## YNi4Ge [Cmmm]
HISS results
mean density of states in a window of roughly ±0.2 eV centred on EF: 0.402 states/eV per atom

## HfMoTi2Si4 [No. 6]
r2SCAN+SOC results
mean density of states in a window of roughly ±0.2 eV centred on EF: 0.490 states/eV per atom

## Ta2Ru [No. 139]
DFT (PBEsol) results
mean density of states in a window of roughly ±0.2 eV centred on EF: 0.874 states/eV per atom
average vF: 3.912 10⁵ m/s
Drude ħω_p (rms average over x, y and z): 5.790 eV
basal-plane Drude plasma energy ħω_p: 6.178 eV
bare c-axis plasma frequency ωp,c: 4.925 eV
product of resistivity and electron mean free path, averaged over directions: 7.968 10⁻¹⁶ Ω m²

## PdFe8 [No. 139]
PBEsol+SOC results
mean density of states in a window of roughly ±0.2 eV centred on EF: 0.725 states/eV per atom
maximum atom-resolved spin moment: 2.646 μ_B
largest magnitude of the atomic orbital moment μL: 0.054 μ_B

## Ir2RhZn [No. 119]
DFT-LDA results
mean density of states in a window of roughly ±0.2 eV centred on EF: 0.613 states/eV per atom
average vF: 4.210 10⁵ m/s

## Mg2PtAg [No. 47]
HISS results
mean density of states in a window of roughly ±0.2 eV centred on EF: 0.230 states/eV per atom
average vF: 11.24 10⁵ m/s

## Mg2La3Ga [Cmmm]
optB88-vdW results
mean density of states in a window of roughly ±0.2 eV centred on EF: 1.034 states/eV per atom

## InNbCu4 [No. 216]
WC results
mean density of states in a window of roughly ±0.2 eV centred on EF: 0.713 states/eV per atom
spin polarisation near the Fermi level: 52.71 %
maximum atom-resolved spin moment: 1.009 μ_B

## AlB2-type ScZn2, (0001) biaxial strain, ε = -3%
OFR2 results
mean density of states in a window of roughly ±0.2 eV centred on EF: 0.580 states/eV per atom
average vF: 5.155 10⁵ m/s
elastic strain energy: 22.92 meV per atom
average of the two in-plane principal stresses (tension taken as positive): -7.354 GPa

## LaPt2Al2B [No. 123]
DFT (PBEsol) results
mean density of states in a window of roughly ±0.2 eV centred on EF: 0.578 states/eV per atom
Drude ħω_p (rms average over x, y and z): 4.516 eV
basal-plane Drude plasma energy ħω_p: 5.080 eV
bare c-axis plasma frequency ωp,c: 3.091 eV
product of resistivity and electron mean free path, averaged over directions: 12.75 10⁻¹⁶ Ω m²
ρλ perpendicular to the c-axis: 10.39 10⁻¹⁶ Ω m²

## TiNbFe [No. 74]
PBEsol+SOC results
mean density of states in a window of roughly ±0.2 eV centred on EF: 0.951 states/eV per atom

## ordered In0.5Ga0.5Bi [No. 156]
r2SCAN meta-GGA results
mean density of states in a window of roughly ±0.2 eV centred on EF: 0.060 states/eV per atom